Calculated properties

Crystal	Symmetry	Functional	Theoretical band gap [eV]
Ag3Ca4F12	Im-3, #204	HSE06	0.00
Ce2SBr2	R-3m, #166	HSE06	0.00